Calculated properties

MACE-MPA-0 (machine-learned potential) predicts that plutonium dodecaboride (Fm-3m) (+2% uniaxial strain along [001]) has a total energy per atom referenced to zero strain of 2.251 meV atom⁻¹ and a uniaxial stress (+ tensile, − compressive) of 4.657 GPa.
DFT-PBEsol gives Pb4SnS3Se2 (I4/mmm) (+1.2% biaxial strain in the (110) plane) a total energy per atom referenced to zero strain of 3.346 meV atom⁻¹ and a direction-averaged in-plane stress σip (positive for tension) of 1.670 GPa.
PET-MAD-S 1.6 (machine-learned potential) predicts that Hf5Te4 (I4/m) (+1% biaxial strain in the (001) plane) has a total energy per atom referenced to zero strain of 2.151 meV atom⁻¹ and a direction-averaged in-plane stress σip (positive for tension) of 1.383 GPa.
GAM predicts that SC16 gallium arsenide (+2.4% biaxial strain in the (001) plane, other dimensions held) has a total energy per atom referenced to zero strain of 8.117 meV atom⁻¹ and a direction-averaged in-plane stress σip (positive for tension) of 2.482 GPa.
BLYP gives CsInBiH (P3m1) (+2% biaxial strain in the (0001) plane) a total energy per atom referenced to zero strain of 3.733 meV atom⁻¹ and a direction-averaged in-plane stress σip (positive for tension) of 0.772 GPa.
optB88-vdW gives TiPt2Al (P4/mmm) (-3% biaxial strain in the (001) plane) (remark: doubtful) a total energy per atom referenced to zero strain of 14.63 meV atom⁻¹.
DFT-r2SCAN gives BaIn2O4 (P21/m) (+0.8% biaxial strain in the (100) plane) a total energy per atom referenced to zero strain of 1.043 meV atom⁻¹ and a direction-averaged in-plane stress σip (positive for tension) of 1.555 GPa.
PET-OMat-S (machine-learned potential) predicts that Cr2Mn (C2/m) (-1.5% biaxial strain in the (010) plane) has a total energy per atom referenced to zero strain of 5.961 meV atom⁻¹ and a direction-averaged in-plane stress σip (positive for tension) of -5.760 GPa.
DFT-PBEsol gives AlGaNb2O8 (Cm) (+0.5% uniaxial strain along [001]) a total energy per atom referenced to zero strain of 0.200 meV atom⁻¹ and a uniaxial stress (+ tensile, − compressive) of 1.137 GPa.
PET-OMat-S (machine-learned potential) predicts that PtCuF4 (Immm) (+1.5% uniaxial strain along [100]) has a total energy per atom referenced to zero strain of 0.419 meV atom⁻¹ and a uniaxial stress (+ tensile, − compressive) of 0.652 GPa.
rev-vdW-DF2 predicts that WMo2S2Se4 (Cm) (-3.6% biaxial strain in the (001) plane) has a total energy per atom referenced to zero strain of 22.75 meV atom⁻¹ and a direction-averaged in-plane stress σip (positive for tension) of -5.536 GPa.
SevenNet-0 (machine-learned potential) predicts that RuBi2O6 (C2/m) (+1.6% biaxial strain in the (100) plane, other dimensions held) has a total energy per atom referenced to zero strain of 4.937 meV atom⁻¹ and a direction-averaged in-plane stress σip (positive for tension) of 3.429 GPa.